DFT results

## conversion of the ring species cyclo[CH₂CH₂CH₂CHCH]* to cyclo[CH₂CH₂CHCHCH]* with release of H* onto Co(0001)
harmonic transition-state theory on RPBE//rev-vdW-DF2 results
remark: the reactant is unbound in this method, so this means little
log10(k_f/s⁻¹) at 200 °C: 7.7
log10(k_f/s⁻¹) at 300 °C: 8.6
log10(k_f/s⁻¹) at 400 °C: 9.3

## MoOCl₄(ads) → MoOCl₃(ads) + Cl(ads) on Mo(110) at a NH precoverage of 10.7 nm⁻², 1.12 nm² cell
harmonic transition-state theory on rev-vdW-DF2 results
remark: this method missed its lab check on clean surfaces' barriers; the layer rearranges into a higher form than its reference, and a lower one may exist; may be too fast, as any rise to the separated fragments isn't counted
log10(k_f/s⁻¹) at 200 °C: 9.9
log10(k_f/s⁻¹) at 300 °C: 10.3
log10(k_f/s⁻¹) at 400 °C: 10.7
base-10 logarithm of the reaction probability per incident gas molecule at 300 °C, if not blocked by the layer: 0.0

## conversion of the ring species cyclo[C(CH₂)CHCHCHCH]* to cyclo[C(CH)CHCHCHCH]* with release of H* onto Ru(0001)
harmonic transition-state theory on optB88-vdW//rev-vdW-DF2 results
remark: the same calculation in rev-vdW-DF2 missed its lab check on barriers
log10(k_f/s⁻¹) at 200 °C: 5.5
log10(k_f/s⁻¹) at 300 °C: 6.8
log10(k_f/s⁻¹) at 400 °C: 7.7
300 °C reverse rate constant per site at unit coverages, log10(k/s⁻¹): 8.2
log10 of the reaction probability per gas-surface collision at 300 °C: 0.0

## reaction Rh(hfac)* + H* → Rh* + Hhfac* on Rh(211), Hhfac: hexafluoroacetylacetone (enol), hfac: hexafluoroacetylacetonate
harmonic transition-state theory on optB88-vdW//rev-vdW-DF2 results
remark: the same calculation in rev-vdW-DF2 missed its lab check on barriers; the saddle is only one stage's, and another may be higher; DFT didn't follow the whole path
log10 of the forward rate constant in s⁻¹ at 200 °C, per site at unit coverages: 2.9
log10 of the forward rate constant in s⁻¹ at 300 °C, per site at unit coverages: 4.8
log10 of the forward rate constant in s⁻¹ at 400 °C, per site at unit coverages: 6.1
300 °C reverse rate constant per site at unit coverages, log10(k/s⁻¹): 7.9

## surface step H₂O* + Cl* → HCl* + OH* on the Al/Ir-terminated (110) face of IrAl
harmonic transition-state theory on optB88-vdW//rev-vdW-DF2 results
remark: the same calculation in rev-vdW-DF2 missed its lab check on barriers; no saddle, and the path may rise further
log10 of the forward rate constant in s⁻¹ at 200 °C, per site at unit coverages: 3.4
log10 of the forward rate constant in s⁻¹ at 300 °C, per site at unit coverages: 4.8
log10 of the forward rate constant in s⁻¹ at 400 °C, per site at unit coverages: 5.8
300 °C reverse rate constant per site at unit coverages, log10(k/s⁻¹): 9.9

## reaction Ti(CH3)Cp2* → TiCp2* + CH3* on Si-terminated C54-TiSi2(111)
harmonic transition-state theory on RPBE//rev-vdW-DF2 results
remark: no saddle, as the path falls straight to the products
log10(k_f/s⁻¹) at 200 °C: 8.2
log10(k_f/s⁻¹) at 300 °C: 8.8
log10(k_f/s⁻¹) at 400 °C: 9.3
300 °C reverse rate constant per site at unit coverages, log10(k/s⁻¹): 5.7

## the reaction SiO* → O* + Si* on Ir(211)
harmonic transition-state theory on r2SCAN+rVV10//rev-vdW-DF2 results
remark: the same calculation in rev-vdW-DF2 missed its lab check on barriers; the saddle has no imaginary mode on a rigid slab
log10(k_f/s⁻¹) at 200 °C: -3.0
log10(k_f/s⁻¹) at 300 °C: -0.2
log10(k_f/s⁻¹) at 400 °C: 1.7
300 °C reverse rate constant per site at unit coverages, log10(k/s⁻¹): 0.1
log10 of the reaction probability per gas-surface collision at 300 °C: 0.0

## reaction Ta((CH3)3CN)(NH)* → Ta((CH3)3CNH)N* on N-terminated ε-TaN(10-11)
harmonic transition-state theory on RPBE//rev-vdW-DF2 results
log10(k_f/s⁻¹) at 200 °C: -2.6
log10(k_f/s⁻¹) at 300 °C: 0.2
log10(k_f/s⁻¹) at 400 °C: 2.2
log₁₀ of the backward rate constant k_b (s⁻¹) at 300 °C: 2.7